Compound; System; Method; Remark; Optical permittivity along a; Optical permittivity along b; Optical permittivity along c
SrTiO3 (perovskite, 8 f.u.) with Mg-for-Ti substitution (×1) and O vacancy (×1); lowest arrangement found, stress-free, space group P1, pseudocubic axes a ≤ b ≤ c; GGA-PBEsol; the same calculation in PBEsol on the r2SCAN+rVV10 structure missed its lab check; 5.67; 5.66; 5.70
SrTiO3 perovskite; (001) film clamped to the lattice of LaNiO3, space group I4cm, pseudocubic axes a ≤ b; PBEsol on r2SCAN+rVV10 geometries; this method missed its lab check; 6.22; 6.22; 5.67
superlattice of alternating rutile TiO2 and GeO2 layers in the (110) orientation; 1 and 3 cation planes in turn, stress-free, space group Pmmm, the ideal rutile cell's axes a ≤ b; PBEsol on r2SCAN+rVV10 geometries; this method missed its lab check; 4.97; 4.97; 5.69
CaGeO3 perovskite; stress-free, space group Pnma, pseudocubic axes a ≤ b ≤ c; GGA-PBEsol; the same calculation in PBEsol on the r2SCAN+rVV10 structure missed its lab check; 4.51; 4.55; 4.55
CaHfO3 perovskite; (111) film at -2% biaxial strain, space group P21/c, pseudocubic axes a ≤ b ≤ c; PBEsol on r2SCAN+rVV10 geometries; this method missed its lab check; 4.39; 4.48; 4.48
perovskite SrTiO3:Hf (1 Hf_Ti per 4 f.u.); (111) film at -2% biaxial strain, space group P1, pseudocubic axes a ≤ b ≤ c; GGA-PBEsol; "the same calculation in PBEsol on the r2SCAN+rVV10 structure missed its lab check; for one orientation of the dopants"; 5.68; 5.71; 5.58
rutile TiO2; (110) film clamped to the lattice of RuO2, space group Cmm2, the ideal rutile cell's axes a ≤ b; GGA-PBEsol; the same calculation in PBEsol on the r2SCAN+rVV10 structure missed its lab check; 7.37; 7.37; 7.70
r-TiO2 (rutile phase); (101) film clamped to the lattice of WO2, space group P1, the ideal rutile cell's axes; PBEsol on r2SCAN+rVV10 geometries; this method missed its lab check; 6.09; 6.38; 8.24
rutile cell of 8 TiO2 formula units in which tin replaces 1 of the titanium atoms; (001) film at 0% biaxial strain, space group C2/m, the ideal rutile cell's axes a ≤ b; GGA-PBEsol; the same calculation in PBEsol on the r2SCAN+rVV10 structure missed its lab check; 6.68; 6.68; 8.01
anatase-type TiO2 containing 1 interstitial H and 1 Ti-site Al for every 16 formula units; lowest arrangement found, stress-free, space group P1, the ideal anatase cell's axes a ≤ b; PBEsol on r2SCAN+rVV10 geometries; this method missed its lab check; 6.59; 6.50; 5.97
perovskite SrTiO3:Ba (1 Ba_Sr per 4 f.u.); (110) film at +2% biaxial strain, space group Pm, pseudocubic axes a ≤ b; PBEsol on r2SCAN+rVV10 geometries; "this method missed its lab check; for one orientation of the dopants"; 5.97; 5.97; 5.67
rock-salt-structured MgO with Mg-site Be substitution (4 in 16 f.u.); one quasi-random cell, (001) film at 0% biaxial strain, space group P1, pseudocubic axes a ≤ b; GGA-PBEsol; the same calculation in PBEsol on the r2SCAN+rVV10 structure missed its lab check; 3.19; 3.20; 3.19
anatase-type TiO2 containing 2 interstitial H and 1 Ti-site Be for every 8 formula units; lowest arrangement found, stress-free, space group P1, the ideal anatase cell's axes a ≤ b; PBEsol on r2SCAN+rVV10 geometries; this method missed its lab check; 6.37; 5.87; 5.58
perovskite BaCeO3; stress-free, space group Pnma, pseudocubic axes a ≤ b ≤ c; PBEsol on r2SCAN+rVV10 geometries; this method missed its lab check; 5.41; 5.46; 5.46
perovskite BaTiO3; (110) film clamped to the lattice of SrRuO3, space group Amm2, pseudocubic axes a ≤ b; GGA-PBEsol; the same calculation in PBEsol on the r2SCAN+rVV10 structure missed its lab check; 6.04; 6.04; 6.44
perovskite CaTiO3:Hf (6 Hf_Ti per 8 f.u.); one quasi-random cell, stress-free, space group P1, pseudocubic axes a ≤ b ≤ c; PBEsol on r2SCAN+rVV10 geometries; this method missed its lab check; 4.73; 4.79; 4.68
a (001) superlattice of rock-salt MgO and BeO; 5 and 1 cation planes in turn, stress-free, space group P21, pseudocubic axes a ≤ b; GGA-PBEsol; "the same calculation in PBEsol on the r2SCAN+rVV10 structure missed its lab check; functionals give different space groups"; 3.18; 3.18; 3.24
Ba3Zr2O7 member of the Ruddlesden-Popper homologous series; (001) film at 0% biaxial strain, space group Cmcm, the ideal Ruddlesden-Popper cell's axes a ≤ b; DFT-LDA; "the same calculation in PBEsol on the r2SCAN+rVV10 structure missed its lab check; functionals give different space groups"; 4.67; 4.67; 4.73
TiO2 in the anatase structure with O-site substitution of 1 S per 8 f.u.; stress-free, space group P1, the ideal anatase cell's axes a ≤ b; GGA-PBEsol; "the same calculation in PBEsol on the r2SCAN+rVV10 structure missed its lab check; functionals give different space groups"; 6.88; 7.54; 6.76
SrTiO3 (perovskite, 8 f.u. cell, 2 La in place of Sr, 2 Sc in place of Ti); one quasi-random cell, stress-free, space group Cc, pseudocubic axes a ≤ b ≤ c; DFT-LDA; "the same calculation in PBEsol on the r2SCAN+rVV10 structure missed its lab check; its symmetry isn't settled"; 5.75; 5.75; 5.79
TiO2 in the rutile structure with 2 N in place of O and 1 vacant O site for every 8 formula units; lowest arrangement found, stress-free, space group Imm2, the ideal rutile cell's axes a ≤ b; DFT-LDA; the same calculation in PBEsol on the r2SCAN+rVV10 structure missed its lab check; 7.04; 7.04; 8.52
rutile cell of 12 TiO2 formula units with 2 Ti replaced with Nd and 1 O atom removed; lowest arrangement found, stress-free, space group P1, the ideal rutile cell's axes a ≤ b; PBEsol on r2SCAN+rVV10 geometries; "this method missed its lab check; the rutile cell is partly reconstructed; the rutile cell can't hold a distortion that may lower it"; 6.15; 6.35; 6.43
BaZrO3 perovskite; (111) film at -2% biaxial strain, space group P-1, pseudocubic axes a ≤ b ≤ c; GGA-PBEsol; the same calculation in PBEsol on the r2SCAN+rVV10 structure missed its lab check; 4.94; 4.97; 4.98
rock-salt MgO with 2 Be for Mg in 16 formula units; one quasi-random cell, (111) film at +1% biaxial strain, space group P1, pseudocubic axes a ≤ b ≤ c; DFT-LDA; the same calculation in PBEsol on the r2SCAN+rVV10 structure missed its lab check; 3.15; 3.15; 3.17